First-principles data

When (benzene)(1,3-cyclohexadiene)ruthenium adsorbed on a full inhibitor layer of (dimethylamino)trimethylsilane (bound by SiMe3(NMe2) + H* → SiC3H9* + C2H7N; 0.7 per nm²) on SiOCH model surface of methylated a-SiO$_{2}$ (2.8 Si-CH$_{3}$/nm², 1.4 OH/nm²) (simulation cell cross-section 1.45 nm²) is calculated with r²SCAN+rVV10 (remark: one patch of a glass that a learned potential made; the slab may have a lower form), the shortest adsorbate–surface H–O distance (H of the adsorbate, O of the surface) is 2.37 Å, the height of the precursor Ru atom above the topmost heavy atom of the undisturbed layer is 0.4 Å and the q$_{Bader}$ of the adsorbed molecule is 0.01 e.
We ran DFT (r2SCAN) on cleavage on the (112) plane of MoSi2 in I4/mmm (C11b structure, cut between atomic planes 0.67 Å apart, with Si outermost on both sides) and found that its dangling-bond density of the as-cut surface is 48.9 per nm² and its longitudinal elastic constant normal to the plane is 493 GPa.
When O2 on S's site in free-standing monolayer GaS is calculated with dielectric-dependent range-separated hybrid r²SCAN (remark: the defect holds the carrier little better than the perfect sheet does; an unsure charge correction; such values missed their lab check), the (-/2-) defect level above the top of the valence band is 4.49 eV, the (-/2-) defect level below the bottom of the conduction band is -0.20 eV and the ε(-1/-2) − E$_{vac}$ is -2.85 eV.
We ran optB88-vdW//rev-vdW-DF2 on CNH* → NH* + C* on the Si-terminated C49-TiSi$_{2}$(021) surface (a < c < b) (remark: not checked against measurements) and found that its energy of reaction with all species adsorbed separately is -1.39 eV.
We ran r²SCAN molecular dynamics on the recoil ejection of S from the surface of 1L-MoS$_{2}$ (1.40 nm² slab at 0 K, outermost S launched along the outward normal, 3 bonds to substrate Mo) (remark: not checked against measurements) and found that its est. post-escape outward K.E. of S (recoil energy 6.535 eV) is 0.20 eV and its est. post-escape outward K.E. of S (recoil energy 8.745 eV) is 2.52 eV.
When the etch step *Mg + *OH + HCl(g) → *Mg-Cl + H2O(g) (HCl turning OH into H2O; once the site has reacted with 1 HCl) on bare MgO(100) (1.41 nm² cell) is calculated with transition-state theory on r²SCAN+rVV10 (remark: not checked against measurements; the products lie above the transition state), the log₁₀[r(1 Torr, 250 °C)/s⁻¹] for reaction from the gas phase (r per free site) is 0.5, the log₁₀[r(1 Torr, 600 °C)/s⁻¹] for reaction from the gas phase (r per free site) is 1.6, the log10 of the elementary-step rate constant in s⁻¹ from the adsorbed state at T = 25 °C is -4.2, the log10 of the elementary-step rate constant in s⁻¹ from the adsorbed state at T = 250 °C is 3.2 and the log10 of the elementary-step rate constant in s⁻¹ from the adsorbed state at T = 600 °C is 7.1.
We ran a mean-field microkinetic model on RPBE//rev-vdW-DF2 (worse than guessing on published processes) on Ru deposition on the (0001) face of Ru via thermal ALD half-cycles of Ru(acac)3 and (CH$_{3}$)$_{3}$CNH$_{2}$ (doses: 10 Pa for 2 s then 100 Pa for 10 s, with 5 s purges, acac: acetylacetonate) (remark: this model missed its lab check; the model has no sink for the precursor's carbon, so any that stays limits growth; no growth of Ru, with solid C favoured; that may be false, as this functional puts deposition too far uphill) and found that its net Ru gain per ALD cycle at a substrate temperature of 300 °C is 0.00 atoms/nm² and its net Ru gain per ALD cycle at a substrate temperature of 400 °C is 0.00 atoms/nm².
When one Ar atom on free-standing monolayer h-BN with a single N vacancy (the relaxed defect's two sides differ, and one is called the upper) is calculated with r²SCAN+rVV10 (remark: r2SCAN+rVV10 missed its lab check on the few such cases measured), the transition-state energy E$_{TS}$ for crossing the membrane, relative to the free gas is 8.48 eV, the adsorption energy (in its physisorption well on the upper side, negative if bound) is -0.107 eV and the barrier to pass through the sheet from its physisorption well on the upper side is 8.59 eV.
When the (331) face of PtAl$_{2}$ (platinum dialuminide) in Fm-3m (outer planes as cut: Al/Pt/Al/Al at depths of 0.0/0.3/0.7/1.4 Å) is calculated with optB88-vdW//rev-vdW-DF2 (remark: not checked against measurements), the workfunction is 4.59 eV.
When a Ga atom (bonded to 5 O; 3.66 Å from the defect) at interstitial H (charge -1; as H on metal; nearest metals Ga at 1.6 Å, Ga at 1.9 Å, Ga at 2.8 Å, Ga at 2.9 Å and Ga at 2.9 Å) in a-Ga$_{2}$O$_{3}$ is calculated with HSE06 on r²SCAN geometries (remark: such values missed their lab check; a learned potential made the glass; usually not the lowest form at this charge), the C_Q(⁷¹Ga) is -13.4 MHz.
We ran B3LYP-D4/C-PCM on the third transition state in the aqueous cleavage of the Ge-Ge bond of Ge(GeH3)F2-GeH3 (a cluster model of germanium) by OH⁻ (3 further explicit waters, etchant at 1 mol/L, associative path; at this point: H transfer) and found that its Ge–Ge distance to the leaving group is 4.261 Å and its magnitude of the unstable-mode frequency is 1285 cm⁻¹.
When interstitial O in amorphous In-Ga-Zn oxide (In:Ga:Zn = 3:1:1) (at a site where it rests at charge 0 as a peroxide ion, with O bonded to Zn at 2.00 Å, In at 2.19 Å, In at 2.21 Å, and O bonded to In at 2.33 Å, In at 2.42 Å, Zn at 2.50 Å, In at 2.55 Å, Fermi level at the conduction band minimum, against ½O2) is calculated with HISS (remark: a learned potential made the glass; not checked against measurements, and a related check on crystals missed; a single hole may be bound too weakly; one site in one model), the defect formation energy E^f[X^q] for q = -1 is -0.24 eV.